First-principles data

r²SCAN+rVV10 gives GaSe (space group #190) a mass per unit volume of 4.87 g cm⁻³, an energy above the lowest-energy combination of other phases of 9 meV atom⁻¹ and a cohesive energy of the solid of 3.53 eV atom⁻¹. Measurements on GaSe (hexagonal, layered) find a density of 5.03 g/cm³. DFT (r2SCAN) predicts that Al₃₅CmN₃₆ (space group #156) has a mass per unit volume of 3.69 g cm⁻³, an energy above the lowest-energy combination of other phases of 35 meV atom⁻¹ and a cohesive energy of the solid of 5.79 eV atom⁻¹.